Compound  Space group  Method  Result
cadmium chloride (CdCl₂)  P3̄m1  r2SCAN+rVV10  me* (DOS) 0.38 m₀; 300 K effective density of conduction-band states NC 5.8e+18 cm⁻³; splitting between the lowest and second-lowest conduction bands 2.59 eV; mh 2.3 m₀; hole density-of-states effective mass 24 m₀; hole effective density of states (Nv) at 300 K 3e+21 cm⁻³
RbCaInBr₆  P3̄1c  r2SCAN+rVV10  me* (DOS) 0.87 m₀; 300 K effective density of conduction-band states NC 2e+19 cm⁻³; splitting between the lowest and second-lowest conduction bands 0.05 eV; mh 9.2 m₀; hole density-of-states effective mass 14 m₀; hole effective density of states (Nv) at 300 K 1.3e+21 cm⁻³
SrBi2PtO6  R3  r2SCAN  me* (DOS) 2.0 m₀; 300 K effective density of conduction-band states NC 7.1e+19 cm⁻³; splitting between the lowest and second-lowest conduction bands 0.75 eV; mh 3.2 m₀; hole density-of-states effective mass 5.9 m₀; hole effective density of states (Nv) at 300 K 3.6e+20 cm⁻³
C18H10FeN4  P-1  r2SCAN+rVV10  me* (DOS) 11 m₀; 300 K effective density of conduction-band states NC 9e+20 cm⁻³; splitting between the lowest and second-lowest conduction bands 0.01 eV; hole density-of-states effective mass 25 m₀; hole effective density of states (Nv) at 300 K 3.2e+21 cm⁻³; E(VB) − E(VB−1) 0.01 eV
MgBr₂·H₂O  Pnma  r2SCAN+rVV10  me* (DOS) 0.32 m₀; 300 K effective density of conduction-band states NC 4.6e+18 cm⁻³; splitting between the lowest and second-lowest conduction bands 1.20 eV; mh 2.3 m₀; hole density-of-states effective mass 3.8 m₀; hole effective density of states (Nv) at 300 K 1.9e+20 cm⁻³
Hf2WO4(PO4)2  Pbcn  r2SCAN  me* (DOS) 7.3 m₀; 300 K effective density of conduction-band states NC 5e+20 cm⁻³; splitting between the lowest and second-lowest conduction bands 0.00 eV; mh 13 m₀; hole density-of-states effective mass 10 m₀; hole effective density of states (Nv) at 300 K 7.9e+20 cm⁻³
Y2Br2F  C2/m  r2SCAN+rVV10  me* (DOS) 4.6 m₀; 300 K effective density of conduction-band states NC 2.5e+20 cm⁻³; splitting between the lowest and second-lowest conduction bands 0.01 eV; mh 2.7 m₀; hole density-of-states effective mass 4.3 m₀; hole effective density of states (Nv) at 300 K 2.2e+20 cm⁻³
NaRa₃RuO₆  R3̄c  r2SCAN  me* (DOS) 20 m₀; 300 K effective density of conduction-band states NC 2.3e+21 cm⁻³; gap to the next-higher conduction band in the same spin channel 0.00 eV; mh 13 m₀; hole density-of-states effective mass 15 m₀; hole effective density of states (Nv) at 300 K 1.5e+21 cm⁻³
Ca₂CeHfP₄  P2/m  r2SCAN  me* (DOS) 0.55 m₀; 300 K effective density of conduction-band states NC 1e+19 cm⁻³; splitting between the lowest and second-lowest conduction bands 0.01 eV; mh 0.69 m₀; hole density-of-states effective mass 0.90 m₀; hole effective density of states (Nv) at 300 K 2.2e+19 cm⁻³
Ba2RhTeO6  R-3m  r2SCAN  me* (DOS) 4.3 m₀; 300 K effective density of conduction-band states NC 2.2e+20 cm⁻³; splitting between the lowest and second-lowest conduction bands 0.11 eV; mh 0.40 m₀; hole density-of-states effective mass 0.50 m₀; hole effective density of states (Nv) at 300 K 8.9e+18 cm⁻³
Au(AsF6)F  P21/c  r2SCAN+rVV10  me* (DOS) 8.9 m₀; 300 K effective density of conduction-band states NC 6.6e+20 cm⁻³; gap to the next-higher conduction band in the same spin channel 0.00 eV; mh 5.3 m₀; hole density-of-states effective mass 10 m₀; hole effective density of states (Nv) at 300 K 8.4e+20 cm⁻³
CaNiAs₂O₇  P2₁/c  r2SCAN+U  me* (DOS) 0.58 m₀; 300 K effective density of conduction-band states NC 1.1e+19 cm⁻³; gap to the next-higher conduction band in the same spin channel 0.26 eV; mh 26 m₀; hole density-of-states effective mass 20 m₀; hole effective density of states (Nv) at 300 K 2.3e+21 cm⁻³
RbK₂UBr₆  R3  r2SCAN+U  me* (DOS) 5.3 m₀; 300 K effective density of conduction-band states NC 3.1e+20 cm⁻³; gap to the next-higher conduction band in the same spin channel 0.02 eV; separation between Ec↑ and Ec↓ 0.12 eV; hole density-of-states effective mass 36 m₀; hole effective density of states (Nv) at 300 K 5.3e+21 cm⁻³
Li₄Ge₅O₁₂  P1̄  r2SCAN  me* (DOS) 0.45 m₀; 300 K effective density of conduction-band states NC 7.5e+18 cm⁻³; splitting between the lowest and second-lowest conduction bands 1.50 eV; mh 11 m₀; hole density-of-states effective mass 12 m₀; hole effective density of states (Nv) at 300 K 1e+21 cm⁻³
CsFe3(SeO3)2F6  P-3m1  r2SCAN+U  me* (DOS) 20 m₀; 300 K effective density of conduction-band states NC 2.3e+21 cm⁻³; gap to the next-higher conduction band in the same spin channel 0.00 eV; separation between Ec↑ and Ec↓ 0.17 eV; mh 1.7 m₀; hole density-of-states effective mass 2.3 m₀
C₂₆H₁₆N₆  P1̄  r2SCAN+rVV10  me* (DOS) 6.8 m₀; 300 K effective density of conduction-band states NC 4.4e+20 cm⁻³; splitting between the lowest and second-lowest conduction bands 0.89 eV; mh 6.5 m₀; hole density-of-states effective mass 9.3 m₀; hole effective density of states (Nv) at 300 K 7.1e+20 cm⁻³
Rb2B10O14(OH)4·H2O  P-1  r2SCAN  me* (DOS) 0.57 m₀; 300 K effective density of conduction-band states NC 1.1e+19 cm⁻³; splitting between the lowest and second-lowest conduction bands 0.75 eV; mh 14 m₀; hole density-of-states effective mass 9.6 m₀; hole effective density of states (Nv) at 300 K 7.5e+20 cm⁻³
TlAlGeS3  P21/m  r2SCAN  me* (DOS) 1.5 m₀; 300 K effective density of conduction-band states NC 4.6e+19 cm⁻³; splitting between the lowest and second-lowest conduction bands 0.00 eV; mh 0.55 m₀; hole density-of-states effective mass 1.0 m₀; hole effective density of states (Nv) at 300 K 2.6e+19 cm⁻³
C₁₀H₁₆N₂O₄  P2₁/c  r2SCAN+rVV10  me* (DOS) 3.2 m₀; 300 K effective density of conduction-band states NC 1.4e+20 cm⁻³; splitting between the lowest and second-lowest conduction bands 0.00 eV; mh 33 m₀; hole density-of-states effective mass 20 m₀; hole effective density of states (Nv) at 300 K 2.2e+21 cm⁻³
In₃AlF₆  Immm  r2SCAN  me* (DOS) 1.4 m₀; 300 K effective density of conduction-band states NC 4.3e+19 cm⁻³; splitting between the lowest and second-lowest conduction bands 0.42 eV; mh 3.7 m₀; hole density-of-states effective mass 6.6 m₀; hole effective density of states (Nv) at 300 K 4.2e+20 cm⁻³
BiMnInO₆  P3̄1c  r2SCAN+U  me* (DOS) 0.38 m₀; 300 K effective density of conduction-band states NC 5.9e+18 cm⁻³; gap to the next-higher conduction band in the same spin channel 0.63 eV; mh 7.2 m₀; hole density-of-states effective mass 8.7 m₀; hole effective density of states (Nv) at 300 K 6.5e+20 cm⁻³
Na₃TlRh₂O₆  C2/m  r2SCAN  me* (DOS) 0.53 m₀; 300 K effective density of conduction-band states NC 9.7e+18 cm⁻³; splitting between the lowest and second-lowest conduction bands 0.74 eV; mh 3.7 m₀; hole density-of-states effective mass 6.8 m₀; hole effective density of states (Nv) at 300 K 4.4e+20 cm⁻³
NaC₂N₃  P2₁/c  r2SCAN  me* (DOS) 8.9 m₀; 300 K effective density of conduction-band states NC 6.7e+20 cm⁻³; splitting between the lowest and second-lowest conduction bands 0.00 eV; mh 11 m₀; hole density-of-states effective mass 7.8 m₀; hole effective density of states (Nv) at 300 K 5.5e+20 cm⁻³
cesium sodium hexacyanoferrate(III) (Cs₂NaFe(CN)₆)  P2₁/c  r2SCAN  me* (DOS) 9.3 m₀; 300 K effective density of conduction-band states NC 7.1e+20 cm⁻³; gap to the next-higher conduction band in the same spin channel 0.00 eV; separation between Ec↑ and Ec↓ 3.22 eV; mh 16 m₀; hole density-of-states effective mass 8.1 m₀